Computed values

When Hf2NBr2 in P-3m1, No. 164 is calculated with r2SCAN+rVV10, the solar absorptance α_s (flat surface) is 54 %, the plasmonic quality factor −ε_1/ε_2 at 633 nm is 0.00, the reflectance at 633 nm is 43 % and the polarised reflectance contrast ΔR at 633 nm is 18 points.
When RbSrAs (rubidium strontium arsenide) in P-6m2, No. 187 is calculated with r2SCAN+rVV10, the magnetization M is 0.00 μB/atom.
We ran r2SCAN on intermetallic LiMg2Zr in P4/mmm, No. 123 and found that its formation enthalpy is 0.01 eV/atom.
We ran a learned potential, quasi-harmonic to first order, on a structure that the potential relaxed and DFT didn't on Mo2P3 (molybdenum phosphide) in P63/mmc, No. 194 and found that its average linear thermal expansion coefficient at 300 K (machine-learning potential) is 4.9 10⁻⁶/K, its mean linear thermal expansion coefficient from 300 to 1000 K predicted by a machine-learning potential is 5.6 10⁻⁶/K, its average Grüneisen parameter at 300 K from a machine-learning potential is 1.12, its thermal pressure coefficient αK_T at 300 K (MLIP) is 2.48 MPa/K, its lattice thermal expansion coefficient (1/a)(da/dT) at 300 K with an ML potential is 5.6 10⁻⁶/K and its MLIP-predicted axial thermal expansion coefficient α_b at 300 K is 5.6 10⁻⁶/K.
When As8O11 in P1, No. 1 is calculated with r2SCAN with independent particles and G0W0's gap, at long wavelengths, the independent-particle birefringence Δn in the long-wavelength limit is 0.124 and the zero-frequency IPA refractive index n(0) is 1.94.
When intermetallic ThGa2 in P6/mmm, No. 191 is calculated with phonons alone in r2SCAN, at 300 K, the r2SCAN electron mean free path at 300 K is 17.6 nm.
When BaPbTi2O6 (barium lead titanium oxide) in I4mm, No. 107 is calculated with r2SCAN, the formation enthalpy is -2.97 eV/atom.
We ran r2SCAN+rVV10 on NbSb2 (niobium antimonide) in C2/m, No. 12 and found that its plasmonic quality factor −ε_1/ε_2 at 633 nm is 0.00 and its reflectance at 633 nm is 49 %.
When SbOBr in Ama2, No. 40 is calculated with r2SCAN+D4, the formation enthalpy is -1.10 eV/atom.
When NaCl-type SrTe is calculated with r2SCAN with independent particles and HSE06's gap, the independent-particle electronic dielectric constant is 5.30, the polarization anisotropy of the absorption onset is 0.00 eV, the photovoltaic efficiency limit for an absorber thickness of 500 nm is 1.6 % and the α(589 nm) is 0.00 per μm.
When LaPtGe2 (lanthanum platinum germanide) in Cmcm, No. 63 is calculated with r2SCAN, the electron-phonon resistivity at 300 K is 29.6 μΩ cm.
When ordered Cd0.5Zn0.5Te in I-42d, No. 122 is calculated with r2SCAN's bands with HSE06's correction to the gap (with spin-orbit coupling), the calculated fundamental gap including spin–orbit effects is 1.63 eV.
We ran PBEsol on MgRh4Ir4 in I4/mmm and found that its formation enthalpy is -0.04 eV/atom.
When CaMg7B2 in P3m1 is calculated with r2SCAN, the density is 1.96 g/cm^3, the formation energy ΔE_cp relative to the most competing phases is 99 meV atom⁻¹, the cohesive energy (E_coh) is 2.68 eV/atom and the total DOS at the Fermi energy is 0.36 per eV per atom.
We ran r2SCAN on Ti2RhB2 (titanium rhodium boride) in Pbam, No. 55 and found that its magnetization M is 0.00 μB/atom.
We ran r2SCAN on Ti3Be2C2N2 in R-3m, No. 166 and found that its magnetization M is 0.00 μB/atom.
When ZrOsP in P-62m is calculated with PBEsol, at 300 K with vibrations, the PBEsol volume at 300 K including vibrational effects is 15.21 A^3/atom.
We ran PBEsol on intermetallic NiCuZn in I4mm, No. 107 and found that its magnetization M is 0.00 μB/atom.
We ran an independent-particle absorption spectrum (r2SCAN, shifted to HSE06's gap) on LiYSe2 (lithium yttrium selenide) in Cm, No. 8 (gap: HSE06, wavelength: 589, thickness: 500) and found that its calculated energy of the absorption threshold above the fundamental gap is 1.29 eV, its 589 nm refractive index is 2.64 and its birefringence value (Δn) at λ = 589 nm is 0.088.
We ran an independent-particle absorption spectrum (r2SCAN+rVV10, shifted to HSE06's gap) on Ca4SbCl5 in C2/m, No. 12 and found that its birefringence value (Δn) at λ = 589 nm is 0.087, its 589 nm refractive index is 2.07 and its calculated energy of the absorption threshold above the fundamental gap is 0.04 eV.
We ran HSE06 on Cs2Ti6O13 (cesium titanium oxide) in C2/m, No. 12 and found that its mean atomic volume is 13.4 A^3/atom.
When TlFeSe2 (thallium iron selenide) in C2/m, No. 12 is calculated with r2SCAN+rVV10, the density is 6.70 g/cm^3, the formation energy ΔE_cp relative to the most competing phases is -71 meV atom⁻¹ and the cohesive energy (E_coh) is 3.63 eV/atom.
We ran r2SCAN on LiAuS in Fddd and found that its ⁷Li NQR frequency is 0.043 MHz and its lithium-7 quadrupolar coupling is 0.075 MHz.
When PbUO2F4 in C2/m, No. 12 is calculated with r2SCAN, the formation enthalpy is -3.15 eV/atom.